{"formula": "Sr2RhZn3Ga4 intermetallic", "sg": "P-4m2, tetragonal", "xc": "r2SCAN", "worst-axis ρ_0λ [×10⁻¹⁶ Ω m²]": 36.9}
{"formula": "PdAu6Zn2 intermetallic", "sg": "C2/m, monoclinic", "xc": "r2SCAN", "worst-axis ρ_0λ [×10⁻¹⁶ Ω m²]": 13.9}
{"formula": "MgIn5Ga intermetallic", "sg": "P4/mmm, tetragonal", "xc": "r2SCAN", "worst-axis ρ_0λ [×10⁻¹⁶ Ω m²]": 10.2}
{"formula": "CuIn8 intermetallic", "sg": "I4/mmm, tetragonal", "xc": "r2SCAN", "worst-axis ρ_0λ [×10⁻¹⁶ Ω m²]": 9.94}
{"formula": "Y3Ga8 intermetallic", "sg": "C2/m, monoclinic", "xc": "r2SCAN", "worst-axis ρ_0λ [×10⁻¹⁶ Ω m²]": 35.6}
{"formula": "TaNi5Pt6 intermetallic", "sg": "Cmmm, orthorhombic", "xc": "r2SCAN", "worst-axis ρ_0λ [×10⁻¹⁶ Ω m²]": 13.0, "degree of spin polarization of the current [%]": 25}
{"formula": "magnesium nickel germanide (MgNi2Ge)", "sg": "Cmcm, orthorhombic", "xc": "r2SCAN", "worst-axis ρ_0λ [×10⁻¹⁶ Ω m²]": 25.4}
{"formula": "palladium bismuth selenide (Pd4BiSe)", "sg": "Imma, orthorhombic", "xc": "r2SCAN", "worst-axis ρ_0λ [×10⁻¹⁶ Ω m²]": 27.4}
{"formula": "YPt2In intermetallic", "sg": "Amm2, orthorhombic", "xc": "r2SCAN", "worst-axis ρ_0λ [×10⁻¹⁶ Ω m²]": 42.7}
{"formula": "ZrTiNb intermetallic", "sg": "Pm, monoclinic", "xc": "r2SCAN", "worst-axis ρ_0λ [×10⁻¹⁶ Ω m²]": 27.9}
{"formula": "SrPdAg2In intermetallic", "sg": "Imm2, orthorhombic", "xc": "r2SCAN", "worst-axis ρ_0λ [×10⁻¹⁶ Ω m²]": 16.8}
{"formula": "Y2RhGa3 intermetallic", "sg": "Cm, monoclinic", "xc": "r2SCAN", "worst-axis ρ_0λ [×10⁻¹⁶ Ω m²]": 21.6}
{"formula": "Zr2ZnIn5 intermetallic", "sg": "Pbam, orthorhombic", "xc": "r2SCAN", "worst-axis ρ_0λ [×10⁻¹⁶ Ω m²]": 16.3}
{"formula": "La8P3NSe4", "sg": "R-3m", "xc": "r²SCAN+rVV10", "worst-axis ρ_0λ [×10⁻¹⁶ Ω m²]": 38.7}
{"formula": "titanium cobalt phosphide (Ti2Co12P7)", "sg": "P-6, hexagonal", "xc": "r2SCAN", "worst-axis ρ_0λ [×10⁻¹⁶ Ω m²]": 97.1, "degree of spin polarization of the current [%]": 36}
{"formula": "Y2ScZrSb2", "sg": "Immm", "xc": "r²SCAN+rVV10", "worst-axis ρ_0λ [×10⁻¹⁶ Ω m²]": 35.8}
{"formula": "CrPaSb2O8", "sg": "Cmmm, orthorhombic", "xc": "r²SCAN+U", "worst-axis ρ_0λ [×10⁻¹⁶ Ω m²]": 249}
{"formula": "calcium rhodium silver antimonide (Ca2Rh4AgSb3)", "sg": "P-4m2, tetragonal", "xc": "r2SCAN", "worst-axis ρ_0λ [×10⁻¹⁶ Ω m²]": 21.5}
{"formula": "La2AuAl7 intermetallic", "sg": "P-4m2, tetragonal", "xc": "r2SCAN", "worst-axis ρ_0λ [×10⁻¹⁶ Ω m²]": 67.4}
{"formula": "Dy2Co2Al intermetallic", "sg": "Immm, orthorhombic", "xc": "r2SCAN", "worst-axis ρ_0λ [×10⁻¹⁶ Ω m²]": 24.0}
{"formula": "MoNi9Zn2 intermetallic", "sg": "P4/mmm, tetragonal", "xc": "r2SCAN", "worst-axis ρ_0λ [×10⁻¹⁶ Ω m²]": 157}
{"formula": "ScHfGa2 intermetallic", "sg": "P4/mmm, tetragonal", "xc": "r2SCAN", "worst-axis ρ_0λ [×10⁻¹⁶ Ω m²]": 14.6, "degree of spin polarization of the current [%]": -2}
{"formula": "Ir5CuGa4", "sg": "P4/mmm", "xc": "r2SCAN", "worst-axis ρ_0λ [×10⁻¹⁶ Ω m²]": 25.2}
{"formula": "ZrIr intermetallic", "sg": "Cmcm, orthorhombic", "xc": "r2SCAN", "worst-axis ρ_0λ [×10⁻¹⁶ Ω m²]": 47.1}